{"formula": "CrVZr₂", "sg": "R-3m", "xc": "HISS", "net moment [μB per atom]": 0.52}
{"formula": "Cu4Zr2Se3S3", "sg": "Cm", "case": "-3% biaxial strain in the (001) plane", "xc": "DFT-HSE06", "calculated smallest direct gap [eV]": 1.177}
{"formula": "Al₂Mg₆N", "sg": "Fm-3m", "case": "lattice fixed to that of Mg₆Ga₂N", "xc": "DFT-r2SCAN", "density of states within about 0.2 eV of the Fermi level [states/eV per atom]": 0.405}
{"formula": "InLu₂OZr", "sg": "P4/mmm", "case": "lattice fixed to that of Y₂ZrInO", "xc": "DFT-HSE06", "calculated band gap [eV]": 0.00}